Computed values

Within B3LYP-D4/C-PCM, the intermediate species in Y–O bond rupture via HF attack on Y(OH)2(H2O)-OY(OH)2(H2O) (a molecular model of Y2O3) in aqueous medium (3 further explicit waters, etchant at 1 mol/L, a path on which the metal first binds the new group; at this point: with the bond whole and a new group other than water on the metal) is found to have a Y-O distance (bond to the leaving group) of 2.259 Å, a Y-F distance (new bond) of 2.117 Å and an angle between the new bond and the bond to the leaving group of 129 degrees.
An O atom (bonded to 3 Ga; 2.67 Å from the defect) at an O vacancy holding one H (charge +1; as H on metal; the missing O was bonded to 3 Ga; nearest metals Ga at 1.7 Å, Ga at 1.9 Å, Ga at 2.5 Å, Ga at 3.1 Å and Ga at 3.5 Å) in amorphous Ga2O3 was studied in r2SCAN (remark: not checked against measurements; a learned potential made the glass; without the cell's charged background, about 0.2 eV higher per unit of positive charge; with the core hole its sign may differ), where its initial-state O 1s binding-energy shift (relative to its element's mean in the defect-free film) equals 0.74 eV and its initial-state O 1s binding-energy shift (relative to the same atom without the defect) equals 0.40 eV.